Computed values

Compound & Symmetry & System & Theory & Remark & Result \\
\hline
alpha-Al2O3 & R-3c & Ge on Al's site next to Zr on Al's site, charge -1, spin 1/2, about C3 symmetry, nucleus: O with 3 Al at 1.82 to 1.92 Å and 1 Ge at 2.00 Å, 2.0 Å from the atom with the most spin, mean of 3 alike & DD-PBE0 on HSE06 geometries & - & ¹⁷O hyperfine coupling (A$_{xx}$ + A$_{yy}$ + A$_{zz}$)/3 -53.7 MHz; ¹⁷O anisotropic HFCC A$_{aniso}$ (A∥ = A$_{iso}$ + 2A_aniso) -11.2 MHz; ¹⁷O quadrupolar coupling constant C$_{Q}$ -1.95 MHz; atomic spin population (Voronoi partitioning) 0.068 electrons \\
monoclinic hafnium oxide & P2$_{1}$/c, no. 14 & scandium-for-hafnium substitution adjacent to a scandium-for-hafnium substitution, charge -1, spin 1/2, about C1 symmetry, nucleus: O with 2 Hf at 2.01 to 2.03 Å and 1 Sc at 2.15 Å, 2.77 Å from the atom with the most spin & DD-PBE0 on HSE06 geometries & this charge is never the stable one & ¹⁷O hyperfine coupling (A$_{xx}$ + A$_{yy}$ + A$_{zz}$)/3 -2.58 MHz; ¹⁷O anisotropic HFCC A$_{aniso}$ (A∥ = A$_{iso}$ + 2A_aniso) -4.00 MHz; ¹⁷O quadrupolar coupling constant C$_{Q}$ 0.72 MHz; atomic spin population (Voronoi partitioning) 0.021 electrons \\
monoclinic ZrO2 & P21/c & Ir on Zr's site, charge +2, spin 3/2, about C1 symmetry, nucleus: O with 1 Ir at 1.87 Å and 2 Zr at 2.18 to 2.25 Å, 1.87 Å from the atom with the most spin & HSE06 hybrid DFT & - & ¹⁷O hyperfine coupling (A$_{xx}$ + A$_{yy}$ + A$_{zz}$)/3 -8.45 MHz; ¹⁷O anisotropic HFCC A$_{aniso}$ (A∥ = A$_{iso}$ + 2A_aniso) 8.06 MHz; ¹⁷O quadrupolar coupling constant C$_{Q}$ -5.36 MHz; asymmetry parameter of the electric-field-gradient (EFG) tensor 0.17; atomic spin population (Voronoi partitioning) 0.272 electrons; PAW-sphere s spin population of the atom 0.005 electrons \\
alpha-quartz GeO2 & P3121 & Hf on Ge's site next to Hf on Ge's site, charge +1, spin 1/2, about C1 symmetry, nucleus: O with 2 Hf at 2.09 to 2.13 Å, with the most spin & DD-PBE0 on HSE06 geometries & a lower, rearranged state exists & ¹⁷O hyperfine coupling (A$_{xx}$ + A$_{yy}$ + A$_{zz}$)/3 -50.3 MHz; ¹⁷O anisotropic HFCC A$_{aniso}$ (A∥ = A$_{iso}$ + 2A_aniso) -130 MHz; ¹⁷O quadrupolar coupling constant C$_{Q}$ -15.3 MHz; atomic spin population (Voronoi partitioning) 0.901 electrons \\
IGZO (InGaZnO$_{4}$) & P2/m, no. 10 & nitrogen interstitial defect, Ga and Zn ordered in rows, charge 0, spin 1/2, about Cs symmetry, nucleus: O with 2 Ga at 1.94 to 2.00 Å and 2 Zn at 1.96 Å, 2.59 Å from the atom with the most spin & DD-PBE0 on HSE06 geometries & - & ¹⁷O hyperfine coupling (A$_{xx}$ + A$_{yy}$ + A$_{zz}$)/3 3.48 MHz; ¹⁷O anisotropic HFCC A$_{aniso}$ (A∥ = A$_{iso}$ + 2A_aniso) -1.13 MHz; ¹⁷O quadrupolar coupling constant C$_{Q}$ 1.64 MHz; atomic spin population (Voronoi partitioning) 0.002 electrons \\
hexagonal boron nitride & - & carbon-for-nitrogen substitution adjacent to an oxygen-for-nitrogen substitution, at the measured lattice, charge +1, spin 1/2, about Cs symmetry, nucleus: O with 3 B at 1.47 to 1.50 Å, part of the defect, 2.54 Å from the atom with the most spin & r2SCAN on HSE06 geometries & in a test radical the isotropic part was over 25% off the all-electron value & ¹⁷O hyperfine coupling (A$_{xx}$ + A$_{yy}$ + A$_{zz}$)/3 -0.50 MHz; ¹⁷O anisotropic HFCC A$_{aniso}$ (A∥ = A$_{iso}$ + 2A_aniso) -1.09 MHz \\
hafnon (hafnium silicate) & - & yttrium-for-hafnium substitution adjacent to a hydrogen interstitial defect, charge -1, spin 1/2, about C1 symmetry, nucleus: O with 1 Si at 1.65 Å and 2 Hf at 2.13 to 2.20 Å, 2.11 Å from the atom with the most spin & HSE06 hybrid DFT & this charge is never the stable one & ¹⁷O hyperfine coupling (A$_{xx}$ + A$_{yy}$ + A$_{zz}$)/3 -33.0 MHz; ¹⁷O anisotropic HFCC A$_{aniso}$ (A∥ = A$_{iso}$ + 2A_aniso) -9.05 MHz; atomic spin population (Voronoi partitioning) 0.050 electrons; PAW-sphere s spin population of the atom 0.004 electrons; local p-channel spin population (PAW-sphere projection) 0.041 electrons \\
cubic Y2O3 & Ia-3 & Si on Y's site, charge +2, spin 1/2, on the Y site with 6 O at a mean 2.28 Å, about C1 symmetry, nucleus: O with 4 Y at 2.21 to 2.37 Å, 2.67 Å from the atom with the most spin & DD-PBE0 on HSE06 geometries & - & ¹⁷O hyperfine coupling (A$_{xx}$ + A$_{yy}$ + A$_{zz}$)/3 -17.1 MHz; ¹⁷O anisotropic HFCC A$_{aniso}$ (A∥ = A$_{iso}$ + 2A_aniso) -13.9 MHz; ¹⁷O quadrupolar coupling constant C$_{Q}$ -1.06 MHz; atomic spin population (Voronoi partitioning) 0.079 electrons \\
β-Ga2O3 & C2/m & Ca on Ga's site, charge +1, spin 1, on the Ga site with 6 O at a mean 2.00 Å, about C1 symmetry, nucleus: O with 2 Ga at 1.91 to 2.06 Å and 1 Ca at 2.31 Å, with the most spin & r2SCAN on HSE06 geometries & in a test radical the isotropic part was over 25% off the all-electron value & ¹⁷O hyperfine coupling (A$_{xx}$ + A$_{yy}$ + A$_{zz}$)/3 -46.1 MHz; ¹⁷O anisotropic HFCC A$_{aniso}$ (A∥ = A$_{iso}$ + 2A_aniso) -52.5 MHz \\
anatase titanium dioxide & - & manganese-for-titanium substitution, charge -2, spin 5/2, about D2d symmetry, nucleus: O with 2 Ti at 1.83 to 1.91 Å and 1 Mn at 2.05 Å, 2.05 Å from the atom with the most spin, mean of 4 alike & HSE06 hybrid DFT & - & ¹⁷O hyperfine coupling (A$_{xx}$ + A$_{yy}$ + A$_{zz}$)/3 -8.87 MHz; ¹⁷O anisotropic HFCC A$_{aniso}$ (A∥ = A$_{iso}$ + 2A_aniso) -0.72 MHz; ¹⁷O quadrupolar coupling constant C$_{Q}$ -0.68 MHz; asymmetry parameter of the electric-field-gradient (EFG) tensor 0.12; atomic spin population (Voronoi partitioning) 0.037 electrons; PAW-sphere s spin population of the atom 0.004 electrons \\
hexagonal lanthanum oxide & - & fluorine-for-oxygen substitution adjacent to a strontium-for-lanthanum substitution, charge +1, spin 1/2, on the O site with 6 La at a mean 2.73 Å, about C1 symmetry, nucleus: O with 5 La at 2.79 to 2.83 Å, 1 Sr at 2.83 Å and 6 O at 2.98 to 3.19 Å, with the most spin & DD-PBE0 on HSE06 geometries & a lower, rearranged state exists & ¹⁷O hyperfine coupling (A$_{xx}$ + A$_{yy}$ + A$_{zz}$)/3 -34.6 MHz; ¹⁷O anisotropic HFCC A$_{aniso}$ (A∥ = A$_{iso}$ + 2A_aniso) -120 MHz; ¹⁷O quadrupolar coupling constant C$_{Q}$ -15.6 MHz; atomic spin population (Voronoi partitioning) 0.851 electrons \\
MgO & Fm-3m & B on Mg's site next to Na on Mg's site, charge +1, spin 1/2, about C1 symmetry, nucleus: O with 5 Mg at 2.02 to 2.06 Å, 3.14 Å from the atom with the most spin & DD-PBE0 on HSE06 geometries & - & ¹⁷O hyperfine coupling (A$_{xx}$ + A$_{yy}$ + A$_{zz}$)/3 -2.50 MHz; ¹⁷O anisotropic HFCC A$_{aniso}$ (A∥ = A$_{iso}$ + 2A_aniso) -2.75 MHz; ¹⁷O quadrupolar coupling constant C$_{Q}$ 0.82 MHz; atomic spin population (Voronoi partitioning) 0.014 electrons \\
quartz (silica) & P3$_{2}$21, no. 154 & hafnium-for-silicon substitution adjacent to a sulfur-for-oxygen substitution, charge +3, spin 1/2, about C1 symmetry, nucleus: O with 2 Si at 1.62 to 1.63 Å, 2.78 Å from the atom with the most spin & DD-PBE0 on HSE06 geometries & - & ¹⁷O hyperfine coupling (A$_{xx}$ + A$_{yy}$ + A$_{zz}$)/3 -19.3 MHz; ¹⁷O anisotropic HFCC A$_{aniso}$ (A∥ = A$_{iso}$ + 2A_aniso) -5.14 MHz; ¹⁷O quadrupolar coupling constant C$_{Q}$ -5.42 MHz; atomic spin population (Voronoi partitioning) 0.034 electrons \\
HfZrO4 & Pc & Pt on Hf's site, polar orthorhombic phase, Hf and Zr in alternate (001) planes, charge -3, spin 1/2, about C1 symmetry, nucleus: O with 2 Zr at 2.08 to 2.13 Å and 1 Hf at 2.14 Å, 2.71 Å from the atom with the most spin & HSE06 hybrid DFT & this charge is never the stable one & ¹⁷O hyperfine coupling (A$_{xx}$ + A$_{yy}$ + A$_{zz}$)/3 -9.04 MHz; ¹⁷O anisotropic HFCC A$_{aniso}$ (A∥ = A$_{iso}$ + 2A_aniso) -1.26 MHz; ¹⁷O quadrupolar coupling constant C$_{Q}$ -1.40 MHz; asymmetry parameter of the electric-field-gradient (EFG) tensor 0.86; atomic spin population (Voronoi partitioning) 0.011 electrons; PAW-sphere s spin population of the atom 0.001 electrons \\
wurtzite ZnO & P63mc & Ag on Zn's site next to Na on Zn's site, charge -1, spin 1/2, about Cs symmetry, nucleus: O with 4 Zn at 1.96 to 1.98 Å, 4.9 Å from the atom with the most spin, mean of 2 alike & r2SCAN on HSE06 geometries & sensitive to the k-mesh; in a test radical the isotropic part was over 25% off the all-electron value & ¹⁷O hyperfine coupling (A$_{xx}$ + A$_{yy}$ + A$_{zz}$)/3 -2.42 MHz; ¹⁷O anisotropic HFCC A$_{aniso}$ (A∥ = A$_{iso}$ + 2A_aniso) -1.78 MHz \\